RuPt (P4/nmm, tetragonal), neutral V_{Ru}, 36 atoms/cell; HSE; near-Fermi-level density of states (DOS, window half-width ≈ 0.4 eV): 0.740 states/eV per atom